We ran HSE06-D3(BJ)//r2SCAN+rVV10 on the reaction O-H* + Ru(tmm)(CO)3 → O-Ru(CO)3(tmm·H)* (Ru(tmm)(CO)3 = tricarbonyl(trimethylenemethane)ruthenium) at a full inhibitor layer of acetic acid (bound by AcOH + OH* → C2H3O2* + H2O; 0.7 per nm²) on SiOCH model surface of methylated a-SiO2 (2.8 Si-CH3/nm², 1.4 OH/nm²) (supercell area of 1.45 nm²) (remark: not checked against measurements; one patch of a glass that a learned potential made; the slab may have a lower form) and found that its transition-state energy (relative to the separated reactants) is 2.13 eV, its activation barrier (from the adsorbed state) is 2.71 eV, its shift of the transition-state energy by the inhibitor (inhibited less uninhibited surface, each at its best site) is 1.69 eV and its reaction energy (from the separated reactants to the adsorbed products) is 1.16 eV.